First-principles data

crystal & symmetry & method & remark & net moment [μB/atom] \\
\hline
La₂VNiO₆ & R3̄, No. 148 & HSE06 & not the ground state & 0.3 \\